GGA-PBEsol run on sigma-5 (210)[001] symmetric tilt grain boundary in fcc Rh with Ge impurity, one solute atom per 0.81 nm² (remark: the same calculation in r2SCAN missed its lab check) finished: segregation energy from a substitutional site in bulk Rh (negative if bound) (most stable site) = -0.87 eV